Computed values

Compound & Case & Functional & Remark & Average adsorption energy per adsorbate at a coverage of 0.7 nm⁻² (negative if bound) [eV] & Average adsorption energy per adsorbate at a coverage of 1.3 nm⁻² (negative if bound) [eV] & Average adsorption energy per adsorbate at a coverage of 2.0 nm⁻² (negative if bound) [eV] \\
\hline
an adlayer of iPr-dad on Si-terminated CoSi2(111) & 1.49 nm² cell, iPr-dad: 1,4-diisopropyl-1,4-diazabutadiene & RPBE//rev-vdW-DF2 & not checked against measurements & -0.26 & -0.15 & 0.56 \\